Q: What does rev-vdW-DF2 give for the surface reaction IrF6(ads) + Al(ads) → IrF5(ads) + AlF(ads) on Ir(111) (remark: this method puts whole depositions too far uphill)?
A: The ΔEr (each adsorbed species calculated separately) is -3.07 eV.

Q: What does ωB97M-V/SMD//B3LYP-D4 with no outer waters give for aqueous [Pb(C5H7O2)(H2O)3]⁺ (roughly square pyramidal, singlet, ligand bound by 2 carbonyl O; ligand, in any protonation state: acetylacetonate)?
A: The intrinsic atomic orbital (IAO) charge of the Pb atom is 1.30 e, the intrinsic atomic orbital charge on the acetylacetonate ligand is -0.55 e, the mean q_IAO per H₂O ligand is 0.08 e and the net atomic charge of the most positive H from IAO population analysis is 0.425 e.

Task: estimate the rev-vdW-DF2 result for SiI3CH2CHCH2 adsorbed on Si-terminated IrSi(011) (axes b < a < c).
Answer: smallest bond length between C of the adsorbate and Ir of the surface 2.18 Å, smallest bond length between C of the adsorbate and Si of the surface 1.90 Å, smallest bond length between I of the adsorbate and Ir of the surface 2.92 Å, smallest bond length between I of the adsorbate and Si of the surface 3.13 Å, carbon–carbon bond length in the adsorbate 1.53 Å and d(C–Si) in the adsorbate 1.90 Å

Q: What does ωB97M-V//ωB97X-D3(BJ) give for the gas-phase dissociation AlH(OH2)⁺ → AlH + H2O⁺ (remark: not checked against measurements)?
A: The E_diss at 0 K is 5.96 eV.

Task: estimate the DFT-LDA result for a rutile TiO2 supercell (8 formula units) with 1 Zr substituting for Ti (coherent (110) epilayer on SnO2 substrate, SG Cm, ideal rutile crystal axes (a ≤ b)) (remark: not checked against measurements; functionals give different space groups; for one orientation of the dopants; the cell is polar, so this may be a frozen ferroelectric's response; undoped rutile TiO2 comes out much too soft; includes local shifts around the defects).
Answer: P_ion (formal charges) 27.0 μC cm⁻²

Task: estimate the ωB97M-V//r2SCAN+rVV10 result for Hf(NEtMe)4 adsorbed on amorphous SiO2 with 4.1 OH per nm² (coverage 0.69 per nm², reacted: HfC12H33N4 (with H from the surface, on O)) (remark: the same calculation in r2SCAN+rVV10 missed its lab check; one small patch, and a learned potential made the glass; the surface is metastable, as it has a lower form; other products may be lower).
Answer: adsorption energy with surface reaction, referenced to the gas-phase molecule (exothermic negative) -2.86 eV

Task: estimate the rev-vdW-DF2 result for CH3N(CH3)CH2C(CH3)O on the Ni/Si-terminated (111) surface of NiSi at an initial O coverage of 10.4 atoms nm⁻² (surface cell area 1.16 nm²) (remark: this method missed its lab check on clean surfaces; the surface itself rearranges; the layer rearranges into a lower form than its reference; the layer has a lower arrangement that the search missed; the search may have missed a lower arrangement of the layer; may include a further rebuilding of the surface).
Answer: binding energy to the surface (negative if bound) -3.26 eV and shift in adsorption energy vs. the clean surface (positive if weaker) -0.52 eV

Task: estimate the RPBE//rev-vdW-DF2 result for Cl atom transfer from adsorbed SiCl3CH2CHCH2 to the Si-terminated CoSi2(111) surface, leaving SiCl2CH2CHCH2* (remark: the reactant is unbound in this method, so this means little).
Answer: energy barrier for the surface reaction from the adsorbed initial state 1.22 eV

Task: estimate the CCSD(T)//ωB97X-D3(BJ) result for the gas-phase ligand exchange Cu(Me-amd) + AlH3 → CuH + AlH2(Me-amd) (Me-amd: N,N'-dimethylacetamidinate) (remark: not checked against measurements).
Answer: enthalpy of reaction at 298 K -138.8 kJ/mol

Task: estimate the ωB97M-V/SMD//B3LYP-D4 result for Sn-O bond breaking by HF(aq) in SnO2 modeled as a Sn(OH)3-OSn(OH)3 cluster (no further explicit waters, etchant at 1 mol/L, a path on which the metal first binds the new group) (remark: this method missed its lab check; includes the metal's uptake of water; the metal may hold too few waters; forms with a further bridge, which can be much lower, were left out).
Answer: reactant complex (RC) electronic energy relative to infinitely separated reactants -44.2 kJ/mol, Eel(TS1) − Eel(separated reactants) for Sn–F bond formation with H transfer -42.7 kJ/mol, relative electronic energy of IM1 with the bond uncleaved and a new non-water group on the metal center (separated reactants as zero) -101.8 kJ/mol, ΔE(TS2, H transfer) relative to separated reactants -23.4 kJ/mol, electronic energy, with respect to the isolated reactants, of the second intermediate with the bond unbroken and a new group other than H2O bound to the metal centre -92.8 kJ/mol and E_elec(TS3, Sn–O cleavage) − ΣE_elec(isolated reactants) -52.7 kJ/mol

Q: What does r2SCAN with semicore states give for an O atom (bonded to 2 In and 1 Ga at 1.90 to 2.17 Å) in InGaZnO4 in the amorphous phase (pristine, quenched model 1) (remark: such values missed their lab check; a learned potential made the glass)?
A: The C_Q (e²qQ/h) of ¹⁷O is 5.20 MHz.

Q: What does r2SCAN meta-GGA give for Cl at the Rh(111)/3C-SiC(111) coincidence interface with Si-terminated SiC (substitutional on Rh (1.3 Å from the interface plane, one solute per 0.75 nm²), 4:3 commensurate cells, misorientation 30°, SiC strains 0.7% and 0.7%) (remark: not checked against measurements; an idealized interface, with no sites tried inside the SiC)?
A: The dopant or impurity segregation energy, bulk Rh substitutional site as zero (negative if trapped) is -0.73 eV.

Task: estimate the PBE0-D3(BJ) result for the gas-phase reaction YCl2(NH2) → YCl2 + NH2 (remark: not checked against measurements).
Answer: BDE at 298 K 411.9 kJ/mol and ΔS_rxn at 298 K and 1 bar 151 J/(mol K)

Task: estimate the ωB97X-D3(BJ) result for gaseous PbF3⁺ (singlet, cation of: lead trifluoride).
Answer: Pb partial atomic charge (Hirshfeld) 1.38 e and per-atom F Hirshfeld charge -0.12 e

Q: What does LAK on r2SCAN geometries give for an O atom (neighbours Ga at 1.82 Å (which has 3 O), Zn at 1.89 Å (5 O), Zn at 1.93 Å (4 O); 2.41 Å from the defect) at an O vacancy (charge +1; the missing O was bonded to 1 In, 2 Ga and 1 Zn; nearest metals Ga at 1.8 Å, In at 1.9 Å, Ga at 2.1 Å, Zn at 2.5 Å and Zn at 3.5 Å) in amorphous In-Ga-Zn oxide (In:Ga:Zn = 1:2:1) (remark: not checked against measurements; a learned potential made the glass; this form is never the stable one in HSE06)?
A: The A_iso(¹⁷O) is -36.1 MHz, the principal ¹⁷O hyperfine coupling constant of smallest magnitude is -25.3 MHz, the intermediate-magnitude principal component of the oxygen-17 hyperfine interaction is -25.7 MHz and the principal value of A(¹⁷O) with the largest magnitude is -57.2 MHz.

Task: estimate the r2SCAN meta-GGA result for diffusion of interstitial beryllium in cubic diamond (C) (path: the lowest for long-range travel, charge +2) (remark: this method missed its lab check).
Answer: energy barrier to migration with the cell volume changed hydrostatically by -1.5% 1.401 eV, energy barrier to migration with the cell volume changed hydrostatically by +1.5% 1.291 eV, diffusion barrier with -2% equibiaxial strain applied in the (001) plane (most favourable orientation) 1.478 eV, diffusion barrier with +2% equibiaxial strain applied in the (001) plane (most favourable orientation) 1.216 eV, minimum hopping barrier among orientations at ε = -1% under uniaxial stress σ ∥ [110] 1.336 eV and minimum hopping barrier among orientations at ε = +1% under uniaxial stress σ ∥ [110] 1.275 eV

Task: estimate the r2SCAN+rVV10 result for N2 adsorbed on hydroxylated bixbyite Y2O3(111), with 3.1 bridging OH per nm² (coverage 0.52 per nm², intact).
Answer: adsorption-induced deformation energy of the surface 0.00 eV, adsorbate preparation energy 0.00 eV, adsorbate-surface interaction energy E_int at the adsorbed geometry -0.27 eV, non-local dispersion part of the adsorption energy -0.11 eV, adsorption-induced change in zero-point energy 0.03 eV and highest harmonic ν̃ of the adsorbate 2413 1/cm

Task: estimate the HSE06+D3(BJ)//r2SCAN+rVV10 result for a 2-atom Ru cluster on bare Si0.5Ge0.5(100), with buckled dimers (p(2×2)) (lowest form found, including any reaction with the surface) (remark: the same calculation in r2SCAN+rVV10 missed its lab check; may include a change of the surface itself; an atom lies within the surface; it reacts with the surface, and a lower structure may well be missing; the program warned about an electronic state).
Answer: per-atom dissociation energy of the supported cluster into isolated adatoms 0.74 eV and per-atom atomisation energy of the adsorbed cluster into gas-phase atoms, leaving the clean slab 4.89 eV

Q: What does PBE0-D3(BJ)//ωB97X-D3(BJ) give for the BH⁻ + O dissociation channel of electron attachment to an isolated B(O)H molecule (remark: not checked against measurements)?
A: The thermodynamic threshold (T = 0 K) is 9.22 eV.

Task: estimate the r2SCAN with HSE06 band edges result for substitutional yttrium on the gallium site in hexagonal GaN (chemical potentials referenced to the elemental phases) (remark: not checked against measurements).
Answer: ΔHf (EF = E_VBM + Eg/2) -0.93 eV and favoured charge state with the Fermi energy at the middle of the band gap 0.00 e

Task: estimate the r2SCAN meta-GGA result for substitutional nitrogen on the oxygen site in MgO [Fm-3m] (charge state -1) (remark: such values missed their lab check, which had only other elements; the frozen core may make Mg's shifts 10 to 20% too large).
Answer: initial-state chemical shift of the Mg 2p binding energy with respect to the defect-free host, averaged over 6 atoms located 2.1 Å from the center of the defect -0.92 eV

Q: What does DD-PBE0 give for oxygen interstitial (O_i) in a-In-Ga-Zn-O with In:Ga:Zn = 5:1:6 (at a site where it rests at charge 0 as a peroxide ion, with O bonded to Zn at 2.05 Å, Zn at 2.16 Å, In at 2.22 Å, and O bonded to Zn at 1.94 Å, Zn at 2.24 Å, In at 2.32 Å, Zn at 2.46 Å) (remark: a learned potential made the glass; not checked against measurements, and a related check on crystals missed; a single hole may be bound too weakly; one site in one model)?
A: The correlation energy U is -1.01 eV.

Task: estimate the optB88-vdW//rev-vdW-DF2 result for the fragmentation of adsorbed W(OH)F4 into WF4 and OH adspecies on Si-terminated t-WSi2(112) (remark: this method puts whole depositions too far uphill).
Answer: ΔEr (each adsorbed species calculated separately) -0.22 eV

Task: estimate the transition-state theory on rev-vdW-DF2//r2SCAN+rVV10 result for the reaction [C5H9O2]* + MoCl5 → Cl* + [C5H9O2]MoCl4* at a full inhibitor layer of pivalic acid (bound by tBuCOOH → C5H9O2* + ½ H2; 3.9 per nm²), less one molecule per cell, on TiN(100) (clean surface) (cell footprint 1.78 nm², gas pressure set to 10 Pa) (remark: not checked against measurements; each molecule is taken to wait as the bound ion; from a constrained structure, not a true saddle; the adsorbed precursor is ionized, so this holds only at about one per cell; with estimated vibrations).
Answer: log10 of the forward rate constant from the adsorbed state (s⁻¹) at 400 °C -11.3